With LDA, we obtain for the (11-20) CuScOS surface (space group R-3m) (t_film = 7.2 Å) (remark: doubtful: it includes the strain energy of another functional's geometry) a surface energy of 1.02 J/m².